First-principles data

Crystal; Space group; System; Method; Ionisation energy [eV]
KNa2AsO4; I-42m; (100) surface, 14.3 Å film; r²SCAN; 6.55